Calculated properties

orthorhombic CsNaPdP₂ (Cmcm, #63); r²SCAN+rVV10; formation energy: -0.6 eV per atom
BeTi4O9 (C2/c); r2SCAN; density: 4.04 g/cm³; energy above competing phases: 59 meV/atom; cohesive energy: 6.64 eV/atom
NaCuIn2Te4 (I-4), temperature: 600, bands: hse06, carriers: holes, doping: 19; AMSET without the carriers' screening of phonons (r²SCAN's bands fitted to HSE06's, with spin-orbit coupling); Seebeck coefficient with 10¹⁹ holes per cm³ at 600 K by AMSET: 398 μV/K; peak power factor with holes at 600 K by AMSET: 13.7 μW/(cm K²); peak power factor with holes at 600 K by AMSET along the best axis: 13.9 μW/(cm K²); ratio of the best axis's peak power factor with holes at 600 K by AMSET to the worst axis's at that doping: 1.0; peak figure of merit with holes at 600 K for an assumed lattice: 0.57
trigonal WTeSe (P3̄m1, #164), temperature: 300; r²SCAN+rVV10; lattice thermal conductivity along c at 300 K by the Boltzmann equation in r2SCAN: 1.20 W/(m K)
tetragonal Sr₄Sn₃O₁₀ (I4/mmm, #139); r2SCAN; bulk modulus: 147 GPa
trigonal Ba₂Ge₃O₈ (P3̄, #147); HSE06; calculated band gap: 5.1 eV
trigonal W₂AsTe₄ (P3̄m1, #164), (0001) surface plane; r²SCAN+rVV10; surface energy: 0.2 J/m²
hexagonal perovskite BaNiO₃, temperature: 600, bands: hse06, carriers: electrons, doping: 19; r²SCAN's bands fitted to HSE06's (with spin-orbit coupling); band gap of the bands used, in HSE06 with spin-orbit coupling: 3.19 eV
TaPt2 (Immm), (010) surface; r2SCAN; surface energy: 2.4 J/m²
rhombohedral ZrSnN₂ (R3̄m, #166); HSE06; formation energy: -0.5 eV per atom
orthorhombic Cs₃InSbAs (Ima2, #46); HSE06; calculated least direct gap: 1.21 eV; calculated band gap with spin-orbit coupling: 1.14 eV
rhombohedral LaScO₃ (R3c, #161); PBE0 (remark: without LO-TO splitting); highest zone-center phonon: 694 cm⁻¹
Ba3MgCd5As6 (I-4m2); HSEsol; volume: 25 Å³ per atom
orthorhombic Cs₃KHf₂O₆ (Ama2, #40); r2SCAN; volume: 21 Å³ per atom
α-SnS (Pnma), temperature: 300, bands: hse06, carriers: holes, doping: 19; strained cells' levels (r²SCAN, without spin-orbit coupling); holes' deformation potential: 4.9 eV
orthorhombic TaAlSi (Fdd2, #43); r²SCAN, from the Fermi surface; mean plasma frequency: 4.41 eV
monoclinic Ti₃NbO₇N (Cm, #8); r2SCAN; magnetic moment: 0.0 μB per atom
orthorhombic TaNiGa (Cmcm, #63); r2SCAN; magnetic moment: 0.3 μB per atom
Mg2Cd2InAsSe4 (R3m); r2SCAN; shear modulus: 19 GPa; Young's modulus: 50 GPa
tetragonal Sr₂GaTaO₆ (I4/m, #87); r2SCAN; magnetic moment: 0.0 μB per atom
orthorhombic BaPrCuS₃ (Cmcm, #63); r²SCAN+rVV10; density: 4.97 g/cm³; energy above competing phases: -52 meV/atom
Os4Al4Ge3 (P-4c2), (110) surface; r2SCAN (remark: may be polar); surface energy: 2.2 J/m²
Sc2OSe2 (C2/m), (201) surface; r²SCAN+rVV10; ionization energy: 5.4 eV
cubic Sc₄CO₃ (Pm3̄m, #221); r2SCAN; magnetic moment: 0.0 μB per atom